{"compound": "ReCsF5", "space_group": "C2/m, No. 12", "method": "DFT (r2SCAN)", "B_0 [GPa]": 27}
{"compound": "ZnBaAs", "space_group": "Immm, No. 71", "method": "DFT (r2SCAN)", "magnetic moment [μB per atom]": 0.00}